Calculated properties

## NbWS2Se2 (space group Pmm2)
PBE+D3(BJ) results
cell length a: 3.283 angstrom
lattice constant b: 12.29 angstrom
cell parameter along the c axis: 5.695 angstrom

## zinc germanium dinitride (space group P3m1), neutral zinc antisite on the germanium site, cell size N_atoms = 36
PBE+D3 results
M_tot per cell: 0.000 μ_B
highest spin magnetic moment among all atomic sites: 0.000 μ_B

## beta-trisilicon tetranitride (space group P63/m), neutral nitrogen monovacancy (site 2 of 2), cell size N_atoms = 28
DFT-HSE06 results
calculated largest gap near E_F: 3.027 eV
calculated occupied-unoccupied gap: 0.000 eV
M_tot per cell: 1 μ_B
highest spin magnetic moment among all atomic sites: 0.109 μ_B
experimental value: undoped Si3N4 (amorphous): band gap = 4.8 eV (photoelectron spectroscopy)

## CaMgCr4O8 (space group F-43m)
DFT-PBE results
remark: not the ground state
calculated E_gap: 1.3 eV

## zinc-blende HgSe (space group F-43m), (110) surface, 6.6 Å film
SevenNet-0 (machine-learned potential) results
surface energy per unit area: 0.1 J m⁻²

## silver subfluoride (Ag2F), (11-20) face, 7.6 Å thick
DFT-PBE results
surface energy per unit area: 0.6 J m⁻²

## Mg5CdS6 (space group P31m)
PBEsol+D3 results
enthalpy of mixing ΔH_mix from the P63mc end members CdS and MgS: 0.568 meV atom⁻¹

## Ge5SiN8 (space group I-4), neutral nitrogen self-interstitial, cell size N_atoms = 28
DFT-PBEsol results
remark: doubtful
calculated largest gap near E_F: 0.523 eV